First-principles data

rutile SnO2 [P42/mnm], Al on Sn's site, charge -1
functional: r²SCAN
displacement of Al from the lattice site: 0.00 Å

Mo at the Σ13 (31-40)[0001] symmetric tilt grain boundary in hcp Ru, substituting on the most open Ru site, one solute atom per 0.83 nm²
functional: r²SCAN
remark: this method missed its lab check
segregation energy from a substitutional site in bulk Ru (negative if bound): -0.38 eV